Computed values

Sr3As2 (tristrontium diarsenide) in P-3m1, no. 164 by PBEsol -> lowest zone-center optical phonon frequency (negative if imaginary) 89.32 1/cm